DFT results

crystal; space group; method; remark; average nearest-neighbor distance at the 3-coordinate Zr site [angstrom]
Zr4Nb2N3; C2/m; PBE; -; 2.267
barium aluminum zirconium oxide BaAl₂ZrO₆; R32, No. 155; PBEsol; doubtful; 2.070
zirconium tungsten nitride ZrWN; Cm, No. 8; r²SCAN; -; 2.221